Crystal; Symmetry; Case; Functional; Remark; Result
BeCN2; Pbcm; -; r2SCAN; -; magnetic moment 0.0 μB/atom
GeSi3O; P3; (2-1-11) surface; r2SCAN; may be polar; surface energy 1.3 J/m2
CuPSe2; P21/c; -; DD-RSH-CAM with spin-orbit coupling; -; calculated excess of the least direct gap over the band gap by DD-RSH-CAM 0.61 eV
TiVO4; Pca21; -; r2SCAN; -; "density 4.44 g/cm³; energy above competing phases 50 meV/atom; cohesive energy 6.39 eV/atom"